Formula; System; Theory; Mean in-plane Young's modulus of the sheet [N/m]
Ga6S3Se2Te; two-dimensional (2D) nanosheet; DFT (PBE); 67.20
GaSe; sheet; DFT (PBEsol); 71.11
Al2SeTe; two-dimensional (2D) nanosheet; DFT (PBEsol); 62.48
S3Zr; two-dimensional (2D) nanosheet; r2SCAN meta-GGA; 91.90
CSn; two-dimensional (2D) nanosheet; SevenNet-0 (machine-learned potential); 75.84
Al3BN4; two-dimensional (2D) nanosheet; PBE+D3; 135.8
HfS6Se2Sn3; two-dimensional (2D) nanosheet; DFT (PBE); 59.32
Cl2Mg; two-dimensional (2D) nanosheet; DFT (PBEsol); 31.80
Al6TeSe3S2; sheet; SevenNet-0 (machine-learned potential); 52.60
BP; two-dimensional (2D) nanosheet; PET-OMAD-S+D3(BJ) (machine-learned potential); 130.8
Mo3SSe5; two-dimensional (2D) nanosheet; GFN1-xTB (tight binding); 74.95
Ga2I2P2Zn; two-dimensional (2D) nanosheet; PET-MAD-S 1.6 (machine-learned potential); 25.39
In3Ga3S3TeSe2; sheet; PET-OMAD-S (machine-learned potential); 55.92
Br6CdPb2; two-dimensional (2D) nanosheet; r2SCAN meta-GGA; 17.91
MoSe4W; two-dimensional (2D) nanosheet; DFT (PBEsol); 119.5
MoS2; sheet; PET-MAD-S 1.6 (machine-learned potential); 126.4